Calculated properties

PBEsol at r2SCAN's lattice gives the (Ti_Hf + Si_Hf) complex in monoclinic hafnium dioxide [P2₁/c, no. 14] (charge state -1, C1 symmetry) an average distance between the defect Si atom and 3 neighboring O atoms of 1.666 Å.

r2SCAN gives the (V_La + Si_Al) complex in rhombohedral perovskite lanthanum aluminum oxide (charge state -2, C1 symmetry) an average distance between the defect Si atom and 3 neighboring O atoms of 1.787 Å and a total spin magnetic moment of 0 μB.